According to PET-MAD-S 1.6 (machine-learned potential), Co3Ru3WTa (No. 99) (-1.5% equibiaxial strain in (001)) has an E(ε) − E(0) of 7.401 meV/atom and a ⟨σ_∥⟩ (tension positive) of -6.259 GPa.
According to rigid-ion Morse (force field), ordered Mg0.75Zn0.25O (No. 25) (-0.75% equibiaxial strain in (010)) has an E(ε) − E(0) of 1.100 meV/atom and a ⟨σ_∥⟩ (tension positive) of -2.141 GPa.
According to SevenNet-l3i5 (machine-learned potential), β-Si3N4 (+3.6% equibiaxial strain in (0001)) has an E(ε) − E(0) of 42.99 meV/atom and a ⟨σ_∥⟩ (tension positive) of 17.23 GPa.
According to PET-OMAD-S (machine-learned potential), WNbAsP3 (No. 8) (+2.4% equibiaxial strain in (001), other strain components zero) has an E(ε) − E(0) of 19.59 meV/atom and a ⟨σ_∥⟩ (tension positive) of 7.882 GPa.